DFT results

[HSE06] α-quartz germanium dioxide in P3_121, trigonal, Al replacing Ge adjacent to a vacancy on the O sublattice, minimum-energy configuration at every charge state (remark: the supercell may bias an open shell's anisotropy; not checked against measurements): change in formation energy at a hydrostatic volume change of -1.5% (charge 0) = 10 meV, change in formation energy at a hydrostatic volume change of +1.5% (charge 0) = -14 meV, change in formation energy at -2% biaxial strain in the (001) plane (charge 0) = 30 meV, change in formation energy at +2% biaxial strain in the (001) plane (charge 0) = -54 meV, change in formation energy at -1% strain under uniaxial stress along [100] in the most favourable orientation (charge 0) = -24 meV, change in formation energy at +1% strain under uniaxial stress along [100] in the most favourable orientation (charge 0) = -39 meV
[HSE06] monoclinic hafnium oxide, Nb replacing Hf adjacent to S replacing O, minimum-energy configuration at every charge state (remark: the supercell may bias an open shell's anisotropy; not checked against measurements): change in formation energy at a hydrostatic volume change of -1.5% (charge -1, Fermi level at the valence band top) = 93 meV, change in formation energy at a hydrostatic volume change of +1.5% (charge -1, Fermi level at the valence band top) = -100 meV, change in formation energy at -2% biaxial strain in the (001) plane (charge -1, Fermi level at the valence band top) = 670 meV, change in formation energy at +2% biaxial strain in the (001) plane (charge -1, Fermi level at the valence band top) = -590 meV, change in formation energy at -1% strain under uniaxial stress along [100] (charge -1, Fermi level at the valence band top) = 62 meV, change in formation energy at +1% strain under uniaxial stress along [100] (charge -1, Fermi level at the valence band top) = -68 meV
[HSE06] zinc-blende GaAs in F-43m, Si on As's site next to a vacancy of As, in its lowest form at each charge (remark: the pair may not be bound): change in formation energy at a hydrostatic volume change of -1.5% (charge -2, Fermi level at the valence band top) = -188 meV, change in formation energy at a hydrostatic volume change of +1.5% (charge -2, Fermi level at the valence band top) = 164 meV, change in formation energy at -2% biaxial strain in the (001) plane in the most favourable orientation (charge -2, Fermi level at the valence band top) = -887 meV, change in formation energy at -1% strain under uniaxial stress along [110] in the most favourable orientation (charge -2, Fermi level at the valence band top) = -293 meV, change in formation energy at +1% strain under uniaxial stress along [110] in the most favourable orientation (charge -2, Fermi level at the valence band top) = -60 meV
[HSE06] alpha-alumina, Cl replacing O adjacent to a vacancy on the Al sublattice, minimum-energy configuration at every charge state (remark: not checked against measurements): change in formation energy at a hydrostatic volume change of -1.5% (charge -2, Fermi level at the valence band top) = 268 meV, change in formation energy at a hydrostatic volume change of +1.5% (charge -2, Fermi level at the valence band top) = -275 meV, change in formation energy at -2% biaxial strain in the (001) plane (charge -2, Fermi level at the valence band top) = 347 meV, change in formation energy at +2% biaxial strain in the (001) plane (charge -2, Fermi level at the valence band top) = -858 meV, change in formation energy at -1% strain under uniaxial stress along [100] in the most favourable orientation (charge -2, Fermi level at the valence band top) = -12 meV, change in formation energy at +1% strain under uniaxial stress along [100] in the most favourable orientation (charge -2, Fermi level at the valence band top) = -192 meV
[HSE06] m-zirconia, Ti replacing Zr adjacent to an O self-interstitial, minimum-energy configuration at every charge state (remark: not checked against measurements): change in formation energy at a hydrostatic volume change of -1.5% (charge 0) = 39 meV, change in formation energy at a hydrostatic volume change of +1.5% (charge 0) = -19 meV, change in formation energy at -2% biaxial strain in the (001) plane (charge 0) = -266 meV, change in formation energy at +2% biaxial strain in the (001) plane (charge 0) = 153 meV, change in formation energy at -1% strain under uniaxial stress along [100] (charge 0) = 20 meV, change in formation energy at +1% strain under uniaxial stress along [100] (charge 0) = -9 meV
[HSE06] silicon (Si), substitutional Au atom adjacent to a substitutional Sb atom, minimum-energy configuration at every charge state (remark: the spin is unsure): change in formation energy at a hydrostatic volume change of -1.5% (charge 0) = 131 meV, change in formation energy at a hydrostatic volume change of +1.5% (charge 0) = -128 meV, change in formation energy at -2% biaxial strain in the (001) plane in the most favourable orientation (charge 0) = 40 meV, change in formation energy at +2% biaxial strain in the (001) plane in the most favourable orientation (charge 0) = -479 meV, change in formation energy at -1% strain under uniaxial stress along [110] in the most favourable orientation (charge 0) = -59 meV, change in formation energy at +1% strain under uniaxial stress along [110] in the most favourable orientation (charge 0) = -127 meV
[HSE06] beta-gallium oxide in C2/m, monoclinic, Cl replacing O adjacent to Mg replacing Ga, minimum-energy configuration at every charge state (remark: not checked against measurements): change in formation energy at a hydrostatic volume change of -1.5% (charge 0) = 203 meV, change in formation energy at a hydrostatic volume change of +1.5% (charge 0) = -201 meV, change in formation energy at -2% biaxial strain in the (001) plane (charge 0) = 306 meV, change in formation energy at +2% biaxial strain in the (001) plane (charge 0) = -287 meV, change in formation energy at -1% strain under uniaxial stress along [100] (charge 0) = 27 meV, change in formation energy at +1% strain under uniaxial stress along [100] (charge 0) = -27 meV
[HSE06] HfZrO4 in Pc, La on Hf's site next to a vacancy of O, an ordered alloy, in its lowest form at each charge (remark: not checked against measurements): change in formation energy at a hydrostatic volume change of -1.5% (charge -1, Fermi level at the valence band top) = 206 meV, change in formation energy at a hydrostatic volume change of +1.5% (charge -1, Fermi level at the valence band top) = -203 meV, change in formation energy at -2% biaxial strain in the (001) plane (charge -1, Fermi level at the valence band top) = 332 meV, change in formation energy at +2% biaxial strain in the (001) plane (charge -1, Fermi level at the valence band top) = -341 meV, change in formation energy at -1% strain under uniaxial stress along [100] (charge -1, Fermi level at the valence band top) = 28 meV, change in formation energy at +1% strain under uniaxial stress along [100] (charge -1, Fermi level at the valence band top) = -32 meV
[HSE06] gallium nitride (GaN), Li replacing Ga adjacent to Si replacing Ga, minimum-energy configuration at every charge state (remark: not checked against measurements): change in formation energy at a hydrostatic volume change of -1.5% (charge -1, Fermi level at the valence band top) = -91 meV, change in formation energy at a hydrostatic volume change of +1.5% (charge -1, Fermi level at the valence band top) = 79 meV, change in formation energy at -2% biaxial strain in the (001) plane (charge -1, Fermi level at the valence band top) = -280 meV, change in formation energy at +2% biaxial strain in the (001) plane (charge -1, Fermi level at the valence band top) = 51 meV, change in formation energy at -1% strain under uniaxial stress along [100] in the most favourable orientation (charge -1, Fermi level at the valence band top) = -80 meV, change in formation energy at +1% strain under uniaxial stress along [100] in the most favourable orientation (charge -1, Fermi level at the valence band top) = 0 meV
[HSE06] zinc-blende silicon carbide, C-on-Si antisite adjacent to N replacing C, minimum-energy configuration at every charge state (remark: not checked against measurements): change in formation energy at a hydrostatic volume change of -1.5% (charge 0) = -174 meV, change in formation energy at a hydrostatic volume change of +1.5% (charge 0) = 166 meV, change in formation energy at -2% biaxial strain in the (001) plane in the most favourable orientation (charge 0) = -329 meV, change in formation energy at +2% biaxial strain in the (001) plane in the most favourable orientation (charge 0) = 275 meV, change in formation energy at -1% strain under uniaxial stress along [110] in the most favourable orientation (charge 0) = -170 meV, change in formation energy at +1% strain under uniaxial stress along [110] in the most favourable orientation (charge 0) = -14 meV